Calculated properties

[PBEsol] Ga8NAs7 in R3, neutral Ga vacancy (site 3 of 4), 32-atom cell, from the pure elements: ΔEf = 1.52 eV